Calculated properties

Formula  Symmetry  Case  Theory  Remark  Computed bandgap [eV]  experiment
Ti2N2O  Cmc21  +3.6% shear strain between [100] and [001]  HSEsol  doubtful: the step to a band edge, which was taken from another method's bands, may not hold here  3.10  -
tetragonal HfTaC2  P-4m2, No. 115  +1% (100) biaxial strain  DFT (PBE)  -  0.00  -
GeSb2Se4  -  nanosheet  rev-vdW-DF2  doubtful: the gap is so narrow that the bands may be crossed or inverted  0.06  -
zinc blende cadmium sulfide  F-43m, No. 216  -1% (110) biaxial strain  B3PW91  -  2.33  unstrained CdS (zincblende, F-43m): band gap = 2.4 eV (300 K, direct)
indium monotelluride  -  nanosheet  HSE03  -  1.83  -
tetragonal strontium aluminum tantalate  P4/mmm, No. 123  -0.75% (110) biaxial strain  r2SCAN meta-GGA  -  1.39  -
monoclinic ordered Sc0.75Al0.25N  Pm, No. 6  -3% (010) biaxial strain  HSE06 hybrid DFT  -  1.95  -
orthorhombic CoFeCTe  Pmn21, No. 31  -  HSE06 hybrid DFT  -  0.00  -